Calculated properties

crystal; symmetry; case; functional; remark; result
Fe2PtTa; I-4m2; -; MACE-MPA-0 (machine-learned potential); without LO-TO splitting; highest optical phonon frequency at Γ 199 cm^-1
FeMn3Ni2; P4/mmm; -; PET-OMat-S (machine-learned potential); -; "GH 59.52 GPa; polycrystalline Young's modulus (Hill) 155.7 GPa; c11 171.2 GPa; c12 124.1 GPa; c13 111.3 GPa; c33 183.0 GPa"
4Hc-Se2Ta; -; Si_Se (site 2 of 4), 3.12% Si-doped; DFT-LDA; doubtful: the cells may differ in a second way, such as a distortion that only some of them made, so their differences needn't come from the stated change; mean density of states in a window of roughly ±0.4 eV centred on EF 0.615 states/eV per atom
Hf5Ru6Zr (0 1 0) surface; Cmmm; film thickness 6.8 Å; r2SCAN meta-GGA; -; vacuum work function 4.45 eV
Cu5Mg; R32; -; r2SCAN meta-GGA; -; "length of lattice vector a 4.505 Å; c 12.69 Å; density ρ 7.642 g/cm^3; avg. NN distance rNN 2.551 Å; shortest interatomic distance d_min 2.519 Å"
AlIn2Se3; P1; 2D sheet, 1L; HSE06+D3; -; VBM depth below vacuum 6.48 eV
Co3Sc2Zr; P4/mmm; Hf_Sc, sublattice concentration 1/8; r2SCAN meta-GGA; -; "mean density of states in a window of roughly ±0.4 eV centred on EF 0.408 states/eV per atom; near-EF spin polarization 41.38 %; total spin moment per cell 6.34 μ_B; highest spin moment of any atom 1.288 μ_B"
orthorhombic GdO3V (0 0 1) surface; -; film thickness 10.5 Å; PET-OMat-S (machine-learned potential); not the ground state; surface formation energy 1.29 J/m²